Calculated properties

At the hybrid DFT (HSE06) level, the In-Lu pair (In$_{Hf}$–Lu$_{Hf}$) in baddeleyite-type hafnium oxide (charge -1, spin 1/2, about C1 symmetry, nucleus: Lu with 7 O at 2.15 to 2.30 Å, part of the defect, 2.23 Å from the atom with the most spin) (remark: this charge is never the stable one; the isotropic part lacks core polarization) shows an A$_{iso}$(¹⁷⁵Lu) of -33.7 MHz and an anisotropic ¹⁷⁵Lu hyperfine constant b (A∥ = a + 2b) of 1.33 MHz.